1. cubic BN (F-43m) with Si/(Si+N) = 1.56% (1.3×10²¹ cm⁻³), periodic dopant array, charge state q = 0, cell fixed to the undoped r2SCAN lattice, local symmetry 3m, no SOC: HSE06 on r2SCAN geometries (remark: not checked against measurements; another form is close in energy, and other methods may prefer it) change in VBM energy due to doping, with the host atom cores as reference -0.181 eV, unfolded weight at the valence band edge Ev 82 %, Si character of the VBM 1.1 %, VB edge exchange splitting (minority spin minus majority spin) 0.029 eV, dopant-induced CB edge shift (host-core reference) -0.004 eV, CBM spectral weight 98 %
2. F-43m GaSb host with oxygen incorporated at 3.12% of the antimony lattice positions (5.5×10²⁰ cm⁻³), supercell with periodic neutral dopants, lattice constants from r2SCAN+rVV10 for the undoped host, 3m site, no spin-orbit: LAK on r2SCAN geometries (remark: not checked against measurements; another form is close in energy, and other methods may prefer it; its carriers are neither clearly free nor bound) change in VBM energy due to doping, with the host atom cores as reference -0.106 eV, unfolded weight at the valence band edge Ev 86 %, O character of the VBM 0.9 %